Formula & Symmetry & Method & Result & measured \\
\hline
calcium nitride fluoride & I4_1/amd & hybrid DFT (HSE06) & calculated smallest direct gap 3.182 eV & - \\
L10 MnPd & P4/mmm & DFT (LDA) & density of states within about 0.4 eV of the Fermi level 0.517 states/eV per atom; largest spin moment on one atom 3.595 μB & MnPd (CuAuI type, P4/mmm): ordered moment = 4.4 μB (for Mn, 298 K, neutron diffraction) \\